Computed values

* InGaSb2 [P3m1], (11-20) surface, 9.1 Å film: r2SCAN computed band gap 1.16 eV [measured: bulk Ga0.5In0.5Sb (alloy, F-43m): band gap 0.43 eV]
* Ge7Si5 [Cm]: PBEsol computed energy of the lowest unoccupied state relative to the highest occupied state 0.080 eV
* YHg [Pm-3m], (110) surface, thickness t = 10.4 Å: r2SCAN surface energy σ 1.03 J m⁻²
* Au3CuSn4 [C2/m], (100) surface, thickness t = 16.1 Å: PBEsol work function φ 4.60 eV
* NiAl [P4/mmm], Fe substituting for Ni, under -1% of biaxial strain in the (001) plane, 25% Fe: r2SCAN density of states within about 0.4 eV of the Fermi energy 0.377 states/eV per atom, spin polarisation of the electronic states near the Fermi level 19.48 %, net spin magnetization integrated over the cell 1.563 Bohr magnetons, largest local spin magnetic moment μ_spin 1.756 Bohr magnetons
* Pb2SnS2Se [P3m1], neutral V_Pb defect (next to 6 S), biaxially strained by +1% in the (0001) plane, cell of 24 atoms: PBE mean radial shift ⟨Δr⟩ of the defect's first neighbours (negative if inward) 0.247 Å, max. displacement of host atoms 0.379 Å
* C14 HfAl2, (10-10) surface, thickness t = 9.0 Å: LDA (remark: doubtful: it includes the strain energy of another functional's geometry) surface energy σ 1.93 J m⁻²
* LaYSi [I4/mmm], (100) surface, thickness t = 8.9 Å: PBEsol work function φ 2.79 eV
* PtNiSi2 [Pmc2_1]: PBE unit cell dimension a 3.476 Å, lattice parameter b 5.860 Å, unit cell dimension c 5.408 Å, volumetric mass density 9.345 g cm⁻³, mean nearest-neighbour (NN) spacing 2.338 Å, smallest interatomic separation 2.318 Å
* CsCrS2 [R-3m], (11-20) surface, thickness t = 5.5 Å: HSE06 (remark: doubtful: the run may have ended in a false, metastable or unconverged electronic or spin state) computed band gap 1.22 eV
* diamond cubic Si [Fd-3m], (001) surface, 4.1 Å film, hydrogen-capped: HSE06@PBE ionization energy 6.16 eV
* Ta3CN2 [Amm2], (010) surface, 4.6 Å film: PBE surface energy σ 3.14 J m⁻²
* WSSe, neutral V_W defect in a sheet, 36-atom host supercell: HSE06@PBE (remark: doubtful) EA 4.57 eV
* beta-SiC, (110) surface, hydrogen-terminated film, 4.6 Å thick: WC (remark: doubtful: it includes the strain energy of another functional's geometry) surface energy referenced to the bulk and molecular H2 -0.037 J m⁻²
* Na8Tl2Cl7FBr2 [Pm]: PBEsol electron effective mass 1.10 m₀
* In3Ga3Se2STe3, sheet: PBEsol mean 2D Young's modulus 50.76 N/m
* TiTaRu2 [P4/mmm], (110) surface, 6.5 Å film: PBEsol mean nearest-neighbour (NN) spacing 2.627 Å, vertical distance between the film's topmost and bottommost nuclei 4.442 Å, smallest interatomic separation 2.575 Å
* ZrTa4C5 [C2/m], neutral V_Ta defect (site 1 of 2), pure-element reservoirs, 30-atom supercell: MACE-MPA-0 (machine-learned potential) formation energy E_f 4.70 eV
* K2ZrWO6 [P4/mmm], Al_Zr defect, site fraction 1/4: PBE density of states within about 0.4 eV of the Fermi energy 0.123 states/eV per atom
* TiSnSe4O12 [P-1]: r2SCAN+rVV10 electron effective mass 2.40 m₀
* PbTe [Fm-3m], Bi substituting for Te, 1 in 16: LDA (remark: doubtful) ΔE_sub 1.24 eV
* KAuCl4 [P2_1/c], Zn_Au defect (site 2 of 2), site fraction 1/4: PBE net spin magnetization integrated over the cell 1.008 Bohr magnetons, largest local spin magnetic moment μ_spin 0.163 Bohr magnetons
* Ta2W3CN4 [P-6m2], O_C defect, site fraction 1/4: PBE density of states within about 0.4 eV of the Fermi energy 0.372 states/eV per atom
* ZrTa6C7 [R-3m]: PBE density of states within about 0.4 eV of the Fermi energy 0.290 states/eV per atom